Calculated properties

* α-cristobalite SiO2(101) with 4.9 single silanols per nm², reaction O-AlMeCl* + H2O → O-AlMe(OH)* + HCl (co-reactant's ligand exchange; following O-H* + AlMe2Cl → O-AlMeCl* + CH4; the grafted Al is bonded to one O and one OH of the surface), 1.63 nm² cell: HSE06-D3(BJ)//r2SCAN+rVV10 with a ωB97M-V cluster correction (remark: not checked against measurements; includes a rearrangement of the surface) reactant adsorption energy (negative if bound) -1.09 eV
* hydroxylated HfO₂ (monoclinic) (-111), 2.3 terminal + 2.3 bridging OH/nm^2, reaction O-Sn(NMe2)3* + H2O → O-Sn(NMe2)2(OH)* + HNMe2 (co-reactant's ligand exchange; following O-H* + Sn(NMe2)4 → O-Sn(NMe2)3* + HNMe2; the grafted Sn is bonded to two O of the surface), 1.31 nm² simulation cell: RPBE//r2SCAN+rVV10 (remark: not checked against measurements) adsorption energy before reaction (negative if bound) -0.62 eV, net reaction energy including product desorption, from separated reactants to separated products -1.06 eV, E_rxn with the gaseous product still adsorbed, relative to the separated reactants -0.89 eV, energy of desorption of the gaseous product -0.17 eV
* ZnF2(110), ligand transfer F* + Hacac → acac* + HF, which hands acac to a top Zn atom (originally bonded to 5 F), 1.65 nm² cell: rev-vdW-DF2//r2SCAN+rVV10 (remark: not checked against measurements) adsorption energy before reaction (negative if bound) -1.46 eV, energy change from the separated reactants to the products as adsorbed, desorption not included -0.56 eV, reaction energy with the surface in its lowest-energy configuration found, separated reactants to separated products -0.25 eV
* bare germanium (001) wafer surface, 2×1 reconstructed, reaction NH3(g) → NH2* + H* (dissociative adsorption; NH2 goes to the Ge atom and H to the Sn atom) at neighbouring atoms of two dimers in one row (bare Ge and bare Sn), 2.56 nm² simulation cell: r2SCAN+rVV10 (remark: not checked against measurements) adsorption energy before reaction (negative if bound) -1.21 eV, energy of the product relative to the separated reactants -0.42 eV
* CdF2(111), ligand transfer F* + TiCl4 → Cl* + TiFCl3, which hands Cl to a top Cd atom (originally bonded to 7 F), 1.50 nm² cell: HSE06-D3(BJ)//r2SCAN+rVV10 (remark: not checked against measurements) adsorption energy before reaction (negative if bound) -1.75 eV, reaction energy ΔE = E(separated products) − E(separated reactants) -1.05 eV, energy change from the separated reactants to the products as adsorbed, desorption not included -2.26 eV, ΔE_des of the gaseous product 1.21 eV
* otherwise H-covered Si(110), reaction SiH2Cl2(g) → SiHCl2* + H* (dissociative adsorption) at two top atoms that face each other across a trough (bare Si and bare Si), 1.25 nm² cell: rev-vdW-DF2//r2SCAN+rVV10 (remark: not checked against measurements) adsorption energy before reaction (negative if bound) -0.27 eV, energy of the product relative to the separated reactants -2.34 eV
* otherwise clean GaAs(110), reaction AsH2C(CH3)3(g) + CH3* → AsHC(CH3)3* + CH4(g) (exchange with a surface group; the molecule's H atom bonds to the surface group's C atom, and the rest of the molecule stays on the surface) at a surface Ga atom, a neighbouring As bears H, 1.35 nm² cell: HSE06-D3(BJ)//r2SCAN+rVV10 (remark: not checked against measurements) adsorption energy before reaction (negative if bound) -1.36 eV, net reaction energy including product desorption, from separated reactants to separated products -1.07 eV, overall reaction energy at the best site found, separated reactants to separated products -1.16 eV, E_rxn with the gaseous product still adsorbed, relative to the separated reactants -1.33 eV, energy of desorption of the gaseous product 0.26 eV
* clean GaN(10-10) surface, reaction PH3(g) → PH2* + H* (dissociative adsorption; PH2 goes to the Ga atom and H to the N atom) at two top atoms that face each other across a trough (bare Ga and bare N), 1.32 nm² simulation cell: r2SCAN+rVV10 (remark: not checked against measurements) adsorption energy before reaction (negative if bound) -1.04 eV, energy of the product relative to the separated reactants -1.88 eV
* 4H-SiC(0001) with a monolayer of H bonded atop the surface Si atoms, one per Si, reaction Si-H* + SiH3(NiPr2) → Si-SiH3* + HNiPr2 (ligand exchange on a hydrogen-ended surface), computational cell spanning 0.98 nm^2: rev-vdW-DF2//r2SCAN+rVV10 (remark: not checked against measurements; on the hexagonally stacked one of this polytype's two terraces) reactant adsorption energy (negative if bound) -0.44 eV, reaction energy after byproduct desorption, relative to the separated reactants 0.26 eV, net energy change for adsorption plus surface reaction, starting from separated reactants and excluding product desorption -0.08 eV, volatile by-product desorption energy 0.33 eV
* amorphous-phase GaF₃, ligand transfer F* + SiCl2(CH3)2 → Cl* + SiFCl(CH3)2, which hands Cl to a top Ga atom (originally bonded to 5 F), in-plane supercell area: 1.39 nm2: RPBE//r2SCAN+rVV10 (remark: not checked against measurements; one site of one small amorphous model) adsorption energy before reaction (negative if bound) 0.24 eV, reaction energy ΔE = E(separated products) − E(separated reactants) -0.74 eV, energy change from the separated reactants to the products as adsorbed, desorption not included -0.10 eV, ΔE_des of the gaseous product -0.64 eV
* hydroxylated m-ZrO₂(-111), 2.3 terminal OH, 2.3 bridging OH and 2.3 H₂O nm⁻², etch step HF(g) → F (on 1 Zr) + H (on 1 O) (HF splitting its H-F bond, starting over Zr and O), lateral cell size: 1.33 nm²: rev-vdW-DF2//r2SCAN+rVV10 (remark: not checked against measurements) reactant adsorption energy (negative if bound) -0.72 eV, E(product) − E(separated reactants) -1.38 eV, energy change for the same dissociation from isolated reactants to the lowest-energy product found, in any bonding arrangement -1.44 eV
* hydroxylated anatase TiO₂(001) surface with a terminal OH density of 4.7 nm⁻², reaction O-H* + TiCp(OMe)3 → O-Ti(C5H5)(OMe)2* + MeOH (first ligand exchange), 1.28 nm² simulation cell: rev-vdW-DF2//r2SCAN+rVV10 (remark: not checked against measurements) adsorption energy before reaction (negative if bound) -0.84 eV, net reaction energy including product desorption, from separated reactants to separated products -0.48 eV, overall reaction energy at the best site found, separated reactants to separated products -0.76 eV, E_rxn with the gaseous product still adsorbed, relative to the separated reactants -0.80 eV, energy of desorption of the gaseous product 0.32 eV
* clean adatom-covered Ge(111)-(2×2) surface, reaction H2Se(g) → SeH* + H* (dissociative adsorption; SeH goes to the Ge adatom and H to the Ge rest atom) at an adatom and the nearest rest atom (bare Ge and bare Ge), 1.66 nm² simulation cell: RPBE//r2SCAN+rVV10 (remark: not checked against measurements) adsorption energy before reaction (negative if bound) 0.09 eV, energy of the product relative to the separated reactants -0.86 eV
* (0001) surface of β-Si₃N₄ covered with NH₂ (6.0 nm⁻²) and NH (6.0 nm⁻²), reaction N-H* + AlMe2Cl → N-AlMe2* + HCl (first ligand exchange), computational cell spanning 1.50 nm^2: HSE06-D3(BJ)//r2SCAN+rVV10 (remark: not checked against measurements) reactant adsorption energy (negative if bound) -1.90 eV, reaction energy after byproduct desorption, relative to the separated reactants 0.18 eV, reaction energy ΔE at the best site sampled, with reactants and products at infinite separation 0.05 eV, net energy change for adsorption plus surface reaction, starting from separated reactants and excluding product desorption -0.12 eV, volatile by-product desorption energy 0.30 eV
* ScF₃(100) (5-fold-coordinated site), ligand transfer F* + BBr3 → Br* + BFBr2, which hands Br to a top Sc atom (originally bonded to 5 F), in-plane supercell area: 1.62 nm2: ωB97M-V//r2SCAN+rVV10 (remark: not checked against measurements) adsorption energy before reaction (negative if bound) -1.52 eV, reaction energy ΔE = E(separated products) − E(separated reactants) -0.80 eV, energy change from the separated reactants to the products as adsorbed, desorption not included -2.25 eV, ΔE_des of the gaseous product 1.46 eV
* Si0.5Ge0.5(100)-(2×1), with one F on each dimer atom, etch step F2(g) → F (on a further Si) + F (on the site's own Si), with the surface's Ge-Si and Si-Ge parted (the first reaction of F2 near the Si-Si back bond of (*Ge)(*Si)SiF2; once the site has reacted with 1 F2), at a site with one Si that starts bonded to F at 1.59, F at 1.59, Si at 2.34 and Ge at 2.38 Å, 1.22 nm² cell: RPBE//r2SCAN+rVV10 (remark: not checked against measurements; one random arrangement of the alloy) reactant adsorption energy (negative if bound) 0.18 eV, E(product) − E(separated reactants) -6.09 eV
* amorphous Al₂O₃ (7.2 F nm⁻²), ligand transfer F* + AlCl3 → Cl* + AlFCl2, which hands Cl to a top Al atom (originally bonded to 2 O and 2 F), in-plane supercell area: 1.11 nm2: RPBE//r2SCAN+rVV10 (remark: not checked against measurements; one patch of a glass that a learned potential made; the surface is metastable, as it has a lower form) adsorption energy before reaction (negative if bound) -0.92 eV, reaction energy ΔE = E(separated products) − E(separated reactants) 0.07 eV, energy change from the separated reactants to the products as adsorbed, desorption not included -0.79 eV, ΔE_des of the gaseous product 0.86 eV
* SnF₄(001) surface, ligand transfer F* + HCl → Cl* + HF, which hands Cl to a top Sn atom (originally bonded to 6 F), in-plane supercell area: 1.65 nm2: r2SCAN+rVV10 (remark: not checked against measurements) adsorption energy before reaction (negative if bound) -0.28 eV, reaction energy ΔE = E(separated products) − E(separated reactants) -0.30 eV
* bare RuO₂(110) surface, etch step SF6(g) → 2 F (each on 1 Ru) + SF4 (near the surface, with no covalent bond to it) (SF6 breaking its S-F bond), in-plane supercell area: 1.18 nm2: rev-vdW-DF2//r2SCAN+rVV10 (remark: not checked against measurements; its electronic state is in doubt; r2SCAN+rVV10's magnetism here may be an artefact) adsorption energy before reaction (negative if bound) -0.39 eV, E(product) − E(separated reactants) -1.93 eV
* bare GaP(110) surface, etch step NF3(g) → F (on 1 Ga) + NF2 (on 1 P) (NF3 breaking its N-F bond), in-plane supercell area: 1.25 nm2: r2SCAN+rVV10 (remark: not checked against measurements) adsorption energy before reaction (negative if bound) -0.26 eV, E(product) − E(separated reactants) -2.34 eV
* β-ZrF4(100) with one added ZrF4 unit, ligand transfer F* + AlCl(CH3)2 → Cl* + AlF(CH3)2, which hands Cl to the added Zr atom (originally bonded to 6 F; already with 2 Cl in place of as many F), 1.54 nm² cell: rev-vdW-DF2//r2SCAN+rVV10 (remark: not checked against measurements) adsorption energy before reaction (negative if bound) -1.42 eV, reaction energy ΔE = E(separated products) − E(separated reactants) 0.12 eV, energy change from the separated reactants to the products as adsorbed, desorption not included -0.80 eV, ΔE_des of the gaseous product 0.92 eV, reaction energy with the surface in its lowest-energy configuration found, separated reactants to separated products 0.01 eV
* pristine Ni(111) surface, etch step CHF3(g) → CHF2 (on 1 Ni) + F (on 3 Ni) (CHF3 breaking its C-F bond), in-plane supercell area: 0.83 nm2: RPBE//r2SCAN+rVV10 (remark: not checked against measurements) adsorption energy before reaction (negative if bound) 0.23 eV, E(product) − E(separated reactants) 0.75 eV
* pristine Al(111) surface, reaction Pt(MeCp)Me3 → Pt(MeCp)Me2* + Me* (dissociative adsorption), 1.10 nm² simulation cell: r2SCAN+rVV10 (remark: not checked against measurements) adsorption energy before reaction (negative if bound) -0.95 eV, E(product, best site found) − E(separated reactants) -1.31 eV
* hydroxylated hexagonal La₂O₃(0001) (10.0 OH nm⁻²), reaction O-AlMe2* + H2O → O-AlMe(OH)* + CH4 (co-reactant's ligand exchange; following O-H* + AlMe3 → O-AlMe2* + CH4; the grafted Al is bonded to one O and one OH of the surface), 1.20 nm² simulation cell: HSE06-D3(BJ)//r2SCAN+rVV10 (remark: not checked against measurements) adsorption energy before reaction (negative if bound) -1.03 eV, net reaction energy including product desorption, from separated reactants to separated products -1.54 eV, overall reaction energy at the best site found, separated reactants to separated products -1.82 eV, E_rxn with the gaseous product still adsorbed, relative to the separated reactants -1.74 eV, energy of desorption of the gaseous product 0.20 eV
* a-Si₂N₂O (1.7 NH₂ nm⁻², 3.4 OH nm⁻², 3.4 NH nm⁻²), etch step (*O)SiF3 + HF(g) → *OH + SiF4(g) (HF breaking the last Si-O back bond, with a neighbouring group of the surface as the proton's relay; once the site has reacted with 2 HF; the site also has a dative bond to *NH2), at the Si initially bonded to F at 1.64, 1.64 and 1.67 Å, N at 1.74 Å and O at 1.77 Å, breaking its 1.77 Å bond, 1.18 nm² cell: r2SCAN+rVV10 (remark: not checked against measurements; one patch of a glass that a learned potential made; one site of one small amorphous model; the reference surface relaxed to a lower form; the surface is metastable, as it has a lower form) reactant adsorption energy (negative if bound) -0.86 eV, energy of the separated products relative to the separated reactants for the best site found -0.40 eV